Calculated properties

1. PN2Cl5 (P1): HSE06+D3(BJ) (remark: doubtful) CBM effective mass 2.74 m₀
2. tetragonal Ga3InP2Sb2 (P-4m2): r2SCAN CBM effective mass 0.05 m₀
3. Ga5P3Sb2 (R3m): HISS CBM effective mass 0.13 m₀
4. CaGaInS4 (P4/nbm): PBEsol CBM effective mass 0.39 m₀
5. Sc2Ti4O11 (C2/m): PBEsol (remark: doubtful) CBM effective mass 1.67 m₀
6. cubic IrCdNaH6 (F-43m): TASK CBM effective mass 0.59 m₀
7. tetragonal CuNa2PS4 (I-42m): PBEsol (remark: doubtful) CBM effective mass 0.55 m₀
8. cubic yttrium pyrosilicate (Fd-3m): PBEsol CBM effective mass 1.21 m₀
9. rhombohedral AlGaIn3N5 (R3m): HSE06 CBM effective mass 0.13 m₀
10. monoclinic Ag3Fr2I2Br3 (C2/m): GAM CBM effective mass 0.27 m₀
11. orthorhombic ZnCd3TeS3 (Pmm2): r2SCAN CBM effective mass 0.14 m₀
12. monoclinic Al2GaScN4 (P2/m): PBEsol CBM effective mass 0.30 m₀